Simulation summary

## Ba2SrCaCu (P4/mmm)
r²SCAN results
average Bader charge of Ba: 0.81 e
average Bader charge of Sr: -0.28 e
average Bader charge of Ca: 0.57 e
average Bader charge of Cu: -1.92 e

## C3H8ClNO4 (P21/c)
r²SCAN+rVV10 results
average Bader charge of C: 0.04 e
average Bader charge of H: 0.24 e
average Bader charge of O: -1.05 e
average Bader charge of N: -1.14 e
average Bader charge of Cl: 3.30 e

## GePS (Pnna)
r²SCAN+rVV10 results
average Bader charge of Ge: 1.02 e
average Bader charge of P: -0.28 e
average Bader charge of S: -0.74 e

## Zr2Ti4C3As3 (C2/c)
r²SCAN results
average Bader charge of Zr: 1.78 e
average Bader charge of Ti: 1.59 e
average Bader charge of C: -2.06 e
average Bader charge of As: -1.25 e

## AcTeF (P63/mmc)
r²SCAN+rVV10 results
average Bader charge of Ac: 2.14 e
average Bader charge of Te: -1.27 e
average Bader charge of F: -0.87 e

## C16H10N2OS (P-1)
r²SCAN+rVV10 results
average Bader charge of C: 0.07 e
average Bader charge of H: 0.12 e
average Bader charge of O: -0.75 e
average Bader charge of N: -0.95 e
average Bader charge of S: 0.22 e

## LaRh2AsP (P4/nmm)
r²SCAN results
average Bader charge of La: 1.59 e
average Bader charge of Rh: -0.43 e
average Bader charge of As: -0.22 e
average Bader charge of P: -0.51 e

## C14H10ClP (P21)
r²SCAN+rVV10 results
average Bader charge of C: -0.09 e
average Bader charge of H: 0.06 e
average Bader charge of P: 1.18 e
average Bader charge of Cl: -0.60 e

## ErPt2Sn (P63/mmc)
r²SCAN results
average Bader charge of Er: 1.77 e
average Bader charge of Pt: -1.21 e
average Bader charge of Sn: 0.65 e

## ordered Ta0.8Nb0.2Se2 (R3m)
r²SCAN+rVV10 results
average Bader charge of Ta: 1.64 e
average Bader charge of Nb: 1.52 e
average Bader charge of Se: -0.81 e

## Na2ZnSi2O6 (C2/c)
r²SCAN results
average Bader charge of Na: 0.89 e
average Bader charge of Zn: 1.34 e
average Bader charge of Si: 3.32 e
average Bader charge of O: -1.63 e

## Ca2MgAu9Zn2 (C222)
r²SCAN results
average Bader charge of Ca: 1.48 e
average Bader charge of Mg: 1.62 e
average Bader charge of Au: -0.61 e
average Bader charge of Zn: 0.48 e

## YHfPd2 (P4/mmm)
r²SCAN results
average Bader charge of Y: 1.60 e
average Bader charge of Hf: 1.69 e
average Bader charge of Pd: -1.65 e

## BiCrO4 (Fddd)
r²SCAN+U results
average Bader charge of Bi: 2.15 e
average Bader charge of Cr: 2.09 e
average Bader charge of O: -1.06 e

## CrB-type MnB
r²SCAN results
average Bader charge of Mn: 0.69 e
average Bader charge of B: -0.69 e

## C10H18CdO9 (C2/c)
r²SCAN+rVV10 results
average Bader charge of Cd: 1.42 e
average Bader charge of H: 0.38 e
average Bader charge of C: 0.30 e
average Bader charge of O: -1.26 e